PBEsol run on Ni7Ag2 [P-31m], neutral Ni-on-Ag antisite, 27-atom cell finished: DOS near E_F (about ±0.4 eV) = 1.489 states/eV per atom, DOS spin polarization near E_F = -64.87 %, net spin magnetic moment per cell = 12.89 Bohr magnetons, highest spin magnetic moment among all atomic sites = 0.661 Bohr magnetons
r²SCAN run on Ta6Nb2CN3 [No. 10], neutral tantalum-on-niobium antisite (Ta_Nb), 24-atom cell, chemical potentials of the pure elements finished: formation enthalpy = -0.04 eV
SevenNet-l3i5 (machine-learned potential) run on IrPt2S6 [No. 12], neutral vacancy on the sulfur sublattice (V_S) (next to 3 Pt), 27-atom cell, chemical potentials of the pure elements (remark: doubtful: it includes the strain energy of another functional's geometry) finished: formation enthalpy = 1.02 eV
PET-OMAD-S (machine-learned potential) run on Cu3AgSi2S2Se4 [No. 1] finished: E_form = -0.31 eV per atom